Calculated properties

a ferroelectric Pca2_1 HfO2(001) film sandwiched between W(110) electrodes under short-circuit conditions (8 cation planes thick, bcc W strained to fit the film, abrupt single-domain model, polarization counted from cubic fluorite, with 1 O removed for each outermost cation at its top interface, polarized away from the top interface) was studied in RPBE on r²SCAN+rVV10 geometries (remark: the same calculation in HSE06 missed its lab check), where its Schottky barrier for electrons ΦBn (P away from the contact) equals 1.58 eV, its Φn (P pointing toward the interface) equals 2.20 eV, its hole barrier Φh at the interface with negative bound polarization charge equals 3.02 eV and its Φp (P pointing toward the interface) equals 2.40 eV.
the TiC/Ga0.67Sc0.33N/TiC stack in short circuit ((0001)-oriented wurtzite film, Ti-terminated (111) electrodes) (t = 8 cation layers, cation-ordered alloy (minority species in zigzag chains), TiC (B1) strained to lattice-match the film, monodomain state) was studied in r²SCAN+rVV10 (remark: the same calculation in HSE06 missed its lab check; the electrode is strained by up to 6.3%; an interface reacted; rough, as the potential in the film isn't linear), where its Schottky barrier for electrons ΦBn (P away from the contact) equals 1.21 eV, its Φn (P pointing toward the interface) equals 0.67 eV, its hole barrier Φh at the interface with negative bound polarization charge equals 2.23 eV and its Φp (P pointing toward the interface) equals 2.77 eV.
Within PBEsol with a finer k-mesh on r²SCAN+rVV10 geometries, a shorted capacitor of polar (Pca21) Hf0.5Zr0.5O2 (001) between Ti-ended TiN(111) electrodes (8 cation planes thick, ordered alloy, rock-salt TiN strained to fit the film, abrupt single-domain model, polarization counted from cubic fluorite, with V in place of all the outermost cations and 1/2 O added for each outermost cation at its top interface, polarized away from the top interface) (remark: the same calculation in HSE06 missed its lab check; some inner layers became distorted; sensitive to spin) is found to have a Schottky barrier for electrons ΦBn (P away from the contact) of 1.90 eV, a Φn (P pointing toward the interface) of 0.44 eV, a hole barrier Φh at the interface with negative bound polarization charge of 2.15 eV and a Φp (P pointing toward the interface) of 3.60 eV.
a short-circuited Ta(111)/wurtzite Al0.86Sc0.14N(0001)/Ta(111) capacitor (8-cation-plane alloy film, zigzag-chain minority-cation order, Ta (bcc) strained to match, abrupt contacts, single-domain state) was studied in RPBE on r²SCAN+rVV10 geometries (remark: the same calculation in HSE06 missed its lab check; an electrode reconstructed), where its Schottky barrier for electrons ΦBn (P away from the contact) equals 1.47 eV, its Φn (P pointing toward the interface) equals 1.39 eV, its hole barrier Φh at the interface with negative bound polarization charge equals 1.92 eV and its Φp (P pointing toward the interface) equals 2.00 eV.